Calculations on Fe8As (R-3, no. 148) (transition: Curie) with r2SCAN linear response, mean field yield a MFA Curie temperature from linear-response Jij of 2150 K.
Calculations on Co5Pt (R32) (transition: Curie) with PBE linear response, mean field yield a MFA Curie temperature from linear-response Jij of 1861 K.
With r2SCAN linear response, mean field, we obtain for Ba2CrRuO6 (P6_3mc, no. 186) (transition: Curie) a MFA Curie temperature from linear-response Jij of 996 K.
With r2SCAN+U linear response, we obtain for VMo3O6 (R3) (transition: Curie) a MFA Curie temperature from linear-response Jij of 969 K, a Weiss temperature from linear-response exchange parameters of -730 K and a magnon bandwidth from linear-response theory of 247 meV.
Calculations on TcMnAs (P-62m, no. 189) (transition: Curie) with r2SCAN linear response, mean field yield a MFA Curie temperature from linear-response Jij of 799 K.
Calculations on Fe3CrO6 (R-3, no. 148) (transition: Curie) with r2SCAN linear response, mean field yield a MFA Curie temperature from linear-response Jij of 1108 K.
With PBE+U linear response, mean field, we obtain for Ag3Cr2F12 (P-3, no. 147) (transition: Curie) a MFA Curie temperature from linear-response Jij of 345 K.
Calculations on Fe2Co2Ge (R-3m, no. 166) (transition: Curie) with PBE linear response, mean field yield a MFA Curie temperature from linear-response Jij of 1689 K.
Calculations on Mn2GeRuO6 (R3, no. 146) (transition: Curie) with r2SCAN linear response, mean field yield a MFA Curie temperature from linear-response Jij of 540 K.
Calculations on SrLaCoFeO6 (R3, no. 146) (transition: Curie) with r2SCAN+U linear response yield a MFA Curie temperature from linear-response Jij of 756 K, a Weiss temperature from linear-response exchange parameters of 338 K, a magnon bandwidth from linear-response theory of 379 meV and a magnon stiffness (linear response) of 206 meV Å².
Calculations on Mn2Co5Sb (P4/mmm, no. 123) (transition: Curie) with PBE linear response, mean field yield a MFA Curie temperature from linear-response Jij of 1399 K.
Calculations on Mn3NiN (P4/mmm, no. 123) (transition: Curie) with r2SCAN linear response, mean field yield a MFA Curie temperature from linear-response Jij of 1370 K.
Calculations on FeCoSi (P-3m1, no. 164) (transition: Curie) with PBE linear response, mean field yield a MFA Curie temperature from linear-response Jij of 1181 K.